Compound, Symmetry, Case, Method, Remark, Result
SnPb₄S₄Te, R3m, "(11-20)-oriented surface, 6.3 Å thick layer", HSE03, "doubtful: the cells may differ in a second way, such as a distortion that only some of them made, so their differences needn't come from the stated change", computed band gap 0.90 eV
SnScBa, P4/nmm, "(100)-oriented surface, 7.4 Å thick layer", MACE-MPA-0 (machine-learned potential), -, surface energy 0.63 J/m²
Au₄Ta, I4/m, -, HISS+SOC, -, volume 17.0 Å³ per atom
W2Si, P-31m, -, PBEsol, doubtful: two programs disagree under PBEsol, extinction coefficient at 589 nm 2.539
Zn₂AgZr, P4/mmm, "point defect W_Zr, 1 in every 8 substituted", r2SCAN, -, density of states within about 0.4 eV of the Fermi level 0.475 states/eV per atom
YScTe3, P21/m, "(010) surface, 6.3 Å film", PBEsol, -, surface energy 0.68 J/m²
Al₂Ca₂Se₅, P-3m1, "point defect P_Se (6-fold site), 1 in every 20 substituted", r2SCAN+D3(BJ), -, lattice constant a 3.980 Å; lattice constant c 16.74 Å; mean distance from the doped site to its 6 nearest neighbours 2.878 Å; change in volume per atom -0.412 %
wolframite indium orthotantalate, -, "point defect Al_In, 1 in every 8 substituted", HSE06, -, computed widest gap near the Fermi level 5.350 eV; computed gap between filled and empty levels 5.350 eV
Ga₂Pd₅Ba, Immm, "(010)-oriented surface, 10.6 Å thick layer", HSEsol, doubtful, density of states within about 0.2 eV of the Fermi level 0.271 states/eV per atom
Pt₈YSr₃, Cm, -, r2SCAN, -, density of states within about 0.4 eV of the Fermi level 0.574 states/eV per atom
Cr₂GaC (chromium gallium carbide), R3m, -, PBEsol, -, elastic Debye temperature 658.6 K
Bi₃SbS₂Te₄, Pm, "point defect P_Sb, 1 in every 4 substituted", r2SCAN+D3(BJ), -, lattice constant a 7.234 Å; lattice constant b 4.299 Å; lattice constant c 10.47 Å; mean distance from the doped site to its 6 nearest neighbours 3.033 Å; change in volume per atom 0.433 %
Cd6HgTe7, P1, "S substituting for Te (site 1 of 7), 1 in 14", DSH, -, computed widest gap near the Fermi level 1.184 eV; computed gap between filled and empty levels 1.184 eV
GaInAuCa, Cmc2₁, -, LDA, -, computed band gap 0.00 eV
Zn₂AgPd₈, C2/m, -, r2SCAN+SOC, doubtful: it includes the strain energy of another functional's geometry, formation energy -0.27 eV per atom
YScCS, R3m, "N substituting for C, 1 in 13", PBEsol, -, density of states within about 0.4 eV of the Fermi level 0.094 states/eV per atom
Ti3V, Cmcm, -, LDA, -, density of states within about 0.2 eV of the Fermi level 1.299 states/eV per atom
Ir₃Mn, Pm-3m, "(111)-oriented surface, 4.4 Å thick layer", HSE06, -, density of states within about 0.2 eV of the Fermi level 0.309 states/eV per atom; spin polarisation near the Fermi level 19.56 %; largest spin moment on one atom 4.377 μB
Al₃NiIr₂Y₃, P-62m, -, PBEsol+DMFT, -, computed band gap 0.00 eV
Ga₁₉Al₂Cu₃Ba₆, P1, near pair, MACE-MPA-0 (machine-learned potential), -, interaction energy of the pair (negative for attraction) 0.132 eV
AlCr₆P, Pm-3, -, HSE06, -, density of states within about 0.4 eV of the Fermi level 0.471 states/eV per atom
AuBa₂, I4/mcm, "(100)-oriented surface, 15.7 Å thick layer", PBEsol, -, work function 2.33 eV
Ga₄In₄As₃Sb₅, Pmm2, "point defect Se_Sb (site 2 of 5), 1 in every 10 substituted", HSE06, doubtful: it includes the strain energy of another functional's geometry, substitution energy -0.03 eV
Zn₇CdS₆Te₂, Cm, "neutral point defect V_S (site 4 of 4), 32-atom supercell, referenced to the pure elements", r2SCAN+SOC, doubtful: it includes the strain energy of another functional's geometry, formation energy 4.10 eV